When the breaking of the silicon–silicon bond in Si(SiH$_3$)(OH)$_2$-SiH$_3$ (a molecular model of silicon) by the F⁻ anion with the NH$_4$⁺ cation in water (3 extra explicit H2O, [preassociated etchant] = 1 M, associative mechanism) is calculated with r2SCAN-D4/SMD//B3LYP-D4 (remark: this method missed its lab check), the ΔG$_{PC}$ relative to isolated reactants (T = 25 °C) is -92.2 kJ/mol.